## cubic In2O3, defect pair of a substitutional N impurity at the O site and a substitutional Ge impurity at the In site, charge +3, spin 1/2, on the In site with 6 O at a mean 2.19 Å, about C1 symmetry, nucleus: In with 6 O at 2.11 to 2.30 Å, 3.21 Å from the atom with the most spin
HSE06 results
¹¹⁵In nuclear quadrupole coupling constant: 177 MHz
asymmetry parameter η: 0.31
N↑ − N↓ in the atom's Voronoi cell: 0.008 electrons
integrated s spin density inside the atomic PAW sphere: 0.003 electrons
PAW-sphere p spin population of the atom: 0.004 electrons
atomic d spin population ρ_d (PAW sphere): 0.004 electrons

## monoclinic GaInO4Zn (No. 10), defect pair of interstitial O and a substitutional Si impurity at the Ga site, Ga and Zn ordered in rows, charge 0, spin 1/2, about C1 symmetry, nucleus: In with 6 O at 2.14 to 2.26 Å, 3.59 Å from the atom with the most spin
DD-PBE0 on HSE06 geometries results
remark: this charge is never the stable one; the sign means little, as η is near 1
¹¹⁵In nuclear quadrupole coupling constant: -174 MHz